Computed values

When the gas-phase reaction SnMe(NH2)3 → SnMe(NH2)2 + NH2 is calculated with PBE0-D3(BJ) (remark: not checked against measurements), the bond dissociation enthalpy at 298 K is 297.1 kJ mol⁻¹ and the reaction entropy at 298 K and 1 bar is 168 J/(mol K).
We ran ωB97M-V//PBE0-D3(BJ) on the gas-phase reaction GeCl3(NMe2) → GeCl2(NMe2) + Cl and found that its bond dissociation enthalpy at 298 K is 368.8 kJ mol⁻¹, its ΔG$_{r}$ at 298 K and 1 bar is 326 kJ mol⁻¹, its ΔG$_{r}$ at 500 K and 1 bar is 297 kJ mol⁻¹ and its ΔG$_{r}$ at 700 K and 1 bar is 267 kJ mol⁻¹.
We ran ωB97M(2)//PBE0-D3(BJ) on the gas-phase reaction SnH2(OMe2) → SnH2 + Me2O (remark: not checked against measurements) and found that its bond dissociation enthalpy at 298 K is 66.5 kJ mol⁻¹.
We ran r2SCAN-D4//PBE0-D3(BJ) on the gas-phase reaction W(CO)5(PH3) → W(CO)4(PH3) + CO (remark: this method missed its lab check) and found that its bond dissociation enthalpy at 298 K is 203.3 kJ mol⁻¹.
We ran r2SCAN-D4//PBE0-D3(BJ) on the gas-phase reaction SbF → Sb + F and found that its bond dissociation enthalpy at 298 K is 410.2 kJ mol⁻¹.
We ran CCSD(T)//PBE0-D3(BJ) on the gas-phase reaction YF3 → YF2 + F (remark: not checked against measurements) and found that its bond dissociation enthalpy at 298 K is 644.9 kJ mol⁻¹.
When the gas-phase reaction GaF3 → GaF2 + F is calculated with r2SCAN-D4//PBE0-D3(BJ) (remark: not checked against measurements), the bond dissociation enthalpy at 298 K is 491.0 kJ mol⁻¹.
We ran ωB97M(2)//PBE0-D3(BJ) on the gas-phase reaction BCl2(OEt) → BCl2 + OEt (remark: not checked against measurements) and found that its bond dissociation enthalpy at 298 K is 572.6 kJ mol⁻¹.